{"formula": "Ag3Au4Al2", "sg": "No. 12", "xc": "DFT-r2SCAN", "nearest neighbours (Ag–Ag) [Å]": 2.63, "nearest neighbours (Au–Al) [Å]": 2.64, "nearest neighbours (Ag–Au) [Å]": 2.81}
{"formula": "Sc3Zn2Al2", "sg": "No. 12", "xc": "DFT-r2SCAN", "nearest neighbours (Zn–Zn) [Å]": 2.40, "nearest neighbours (Sc–Zn) [Å]": 2.73, "nearest neighbours (Zn–Al) [Å]": 2.74}
{"formula": "Pt6In2B", "sg": "No. 225", "xc": "DFT-r2SCAN", "nearest neighbours (Pt–B) [Å]": 2.10, "nearest neighbours (Pt–In) [Å]": 2.91}
{"formula": "Ca2NiRhO6", "sg": "P21/c", "xc": "r2SCAN+U", "nearest neighbours (Rh–O) [Å]": 1.93, "nearest neighbours (Ni–O) [Å]": 2.01, "nearest neighbours (Ca–O) [Å]": 2.30}
{"formula": "Ba3AlF9", "sg": "No. 62", "xc": "DFT-r2SCAN", "nearest neighbours (Al–F) [Å]": 1.78, "nearest neighbours (Ba–F) [Å]": 2.51}
{"formula": "Y3MoC3", "sg": "Cmcm", "xc": "DFT-r2SCAN", "nearest neighbours (Mo–C) [Å]": 1.95, "nearest neighbours (Y–C) [Å]": 2.48}
{"formula": "Zr4NiRu", "sg": "No. 97", "xc": "DFT-r2SCAN", "nearest neighbours (Zr–Ni) [Å]": 2.76, "nearest neighbours (Zr–Ru) [Å]": 2.76}
{"formula": "TlPu2Br6", "sg": "No. 162", "xc": "r2SCAN+rVV10", "nearest neighbours (Pu–Br) [Å]": 2.94, "nearest neighbours (Tl–Br) [Å]": 3.28}
{"formula": "Y4PTeS2", "sg": "No. 10", "xc": "DFT-r2SCAN", "nearest neighbours (Y–S) [Å]": 2.71, "nearest neighbours (Y–P) [Å]": 2.80, "nearest neighbours (Y–Te) [Å]": 3.02}
{"formula": "Cs3CePu2Te6", "sg": "No. 12", "xc": "r2SCAN+rVV10", "nearest neighbours (Pu–Te) [Å]": 3.17, "nearest neighbours (Ce–Te) [Å]": 3.21, "nearest neighbours (Cs–Te) [Å]": 3.79}
{"formula": "Ni4PdPt4", "sg": "I4/mmm", "xc": "DFT-r2SCAN", "nearest neighbours (Ni–Ni) [Å]": 2.47, "nearest neighbours (Ni–Pt) [Å]": 2.62, "nearest neighbours (Pd–Pt) [Å]": 2.72}
{"formula": "CsPuTaO6", "sg": "Imma", "xc": "DFT-r2SCAN", "nearest neighbours (Ta–O) [Å]": 1.95, "nearest neighbours (Pu–O) [Å]": 2.04, "nearest neighbours (Cs–O) [Å]": 3.30}
{"formula": "Cs2CdSnSe4", "sg": "I-42m", "xc": "r2SCAN+rVV10", "nearest neighbours (Sn–Se) [Å]": 2.56, "nearest neighbours (Cd–Se) [Å]": 2.71, "nearest neighbours (Cs–Cs) [Å]": 3.57}
{"formula": "Mg2AlTi3S8", "sg": "No. 166", "xc": "DFT-r2SCAN", "nearest neighbours (Mg–S) [Å]": 2.42, "nearest neighbours (Al–S) [Å]": 2.44, "nearest neighbours (Ti–S) [Å]": 2.49}
{"formula": "Sc4NiAu3", "sg": "P4/mmm", "xc": "DFT-r2SCAN", "nearest neighbours (Sc–Ni) [Å]": 2.78, "nearest neighbours (Sc–Au) [Å]": 2.91}
{"formula": "NH4Ga(NH3)F4", "sg": "No. 12", "xc": "r2SCAN+rVV10", "nearest neighbours (N–H) [Å]": 1.01, "nearest neighbours (Ga–F) [Å]": 1.86, "nearest neighbours (H–F) [Å]": 1.87}
{"formula": "KCaPuF6", "sg": "No. 163", "xc": "r2SCAN+U", "nearest neighbours (Ca–F) [Å]": 2.26, "nearest neighbours (Pu–F) [Å]": 2.30, "nearest neighbours (K–F) [Å]": 2.68}
{"formula": "Mg2Pt3Ga", "sg": "No. 166", "xc": "DFT-r2SCAN", "nearest neighbours (Pt–Ga) [Å]": 2.50, "nearest neighbours (Mg–Pt) [Å]": 2.89}
{"formula": "V5CoPt4", "sg": "P4/mmm", "xc": "DFT-r2SCAN", "nearest neighbours (V–Co) [Å]": 2.53, "nearest neighbours (Pt–Pt) [Å]": 2.70, "nearest neighbours (V–V) [Å]": 2.70}
{"formula": "Fe2VO3(PO4)", "sg": "No. 8", "xc": "r2SCAN+U", "nearest neighbours (P–O) [Å]": 1.54, "nearest neighbours (V–O) [Å]": 1.69, "nearest neighbours (Fe–O) [Å]": 2.06}
{"formula": "SbPoBr", "sg": "No. 156", "xc": "r2SCAN+rVV10", "nearest neighbours (Sb–Po) [Å]": 3.03, "nearest neighbours (Sb–Br) [Å]": 3.11}
{"formula": "RbKFeO3", "sg": "P-1", "xc": "r2SCAN+U", "nearest neighbours (Fe–O) [Å]": 1.78, "nearest neighbours (K–O) [Å]": 2.62, "nearest neighbours (Rb–O) [Å]": 2.81}
{"formula": "SrCuSi2", "sg": "No. 62", "xc": "DFT-r2SCAN", "nearest neighbours (Si–Si) [Å]": 2.36, "nearest neighbours (Cu–Si) [Å]": 2.46, "nearest neighbours (Sr–Si) [Å]": 3.13}
{"formula": "Cs2Hg2UTe4", "sg": "No. 10", "xc": "r2SCAN+rVV10", "nearest neighbours (Hg–Hg) [Å]": 2.72, "nearest neighbours (Hg–Te) [Å]": 2.94, "nearest neighbours (U–Te) [Å]": 3.00, "nearest neighbours (Cs–Te) [Å]": 3.63}